DFT results

* Ge₇S₂Te₅ in Cm, No. 8, As_Te (site 3 of 5), 1-in-15 replacement: PET-OMat-S (machine-learned potential) ΔE_sub 0.43 eV
* Rh7Pd in Fm-3m, Ag substituting for Pd, 1 in 4: MS-B86bl (remark: doubtful: it includes the strain energy of another functional's geometry) ΔE_sub 0.94 eV
* LN-type ZnTiO₃, Ca_Zn, 1-in-8 replacement: optB86b-vdW (remark: doubtful: it includes the strain energy of another functional's geometry) ΔE_sub -3.60 eV
* β-MoGe₂, Pb_Ge, 1-in-18 replacement: PET-OMat-S (machine-learned potential) ΔE_sub 2.03 eV